DFT results

1. tetragonal Sc-Ir-Sn compound ScIr4Sn6 (I-42m, #121): r2SCAN distance between the nearest iridium and tin atoms 2.58 Å, distance between the nearest scandium and iridium atoms 3.12 Å
2. hexagonal Hf-Ag-Zn compound Hf2AgZn6 (P6/mmm, #191): r2SCAN ħω_p 4.31 eV, v_F,rms 5.01 ×10⁵ m/s, ρ·λ 14.1 ×10⁻¹⁶ Ω m², ħω_p,min 3.45 eV, largest principal value of ω_p 5.65 eV, figure of merit ρλ along the optimal transport axis 8.01 ×10⁻¹⁶ Ω m²
3. triclinic CsH3As4O12 (P1, #1): r2SCAN formation energy -1.33 eV/atom
4. rhombohedral Mg-Pd-Sn-Bi compound Mg2Pd4SnBi (R-3m, #166): r2SCAN zz component of the Bi electric-field-gradient tensor in its principal axis system 5.06 ×10²¹ V/m², EFG asymmetry parameter η at the Bi site 0.00, modulus of the bismuth nuclear quadrupole coupling e²Qq/h 51.6 MHz, maximum bismuth nuclear quadrupole resonance (NQR) frequency 8.60 MHz
5. monoclinic Sc-Ga-Al compound Sc3Ga2Al4 (C2/m, #12): r2SCAN average Bader charge of Sc 1.36 e, average Bader charge of Ga -1.93 e, average Bader charge of Al -0.06 e
6. rhombohedral Ca7SCl12 (R-3, #148): r2SCAN+rVV10 formation energy -2.73 eV/atom
7. monoclinic Y(SH)2Cl (P2_1/m, #11): r2SCAN+rVV10 m_e* along b 0.46 m0, effective mass of electrons at an angle of 19° to the crystallographic c axis 1.1 m0, m_e* at 19° from the (100) plane normal 1.6 m0
8. double perovskite La2CuIrO6 (P-1, #2): r2SCAN bulk modulus divided by modulus of rigidity 4.66, P-wave velocity V_P 4.81 km s⁻¹, transverse elastic wave velocity v_t 1.97 km s⁻¹, Debye sound velocity v_D 2.23 km s⁻¹, Debye temperature (Θ_D) 285 K, κ_ph,min 0.90 W/(m·K)